First-principles data

the gas-phase dissociative ionization e⁻ + OsOF2 → OsF2 + O⁺ + 2 e⁻ was studied in r2SCAN-D4//ωB97X-D3(BJ) (remark: not checked against measurements), where its thermochemical threshold energy at 0 K equals 19.57 eV.
the gas-phase ion-pair formation e⁻ + InCl3(thf) → InCl3⁻ + THF⁺ + e⁻ (thf: tetrahydrofuran) was studied in B2GP-PLYP-D3(BJ)//ωB97X-D3(BJ) (remark: not checked against measurements), where its thermochemical threshold energy at 0 K equals 8.14 eV.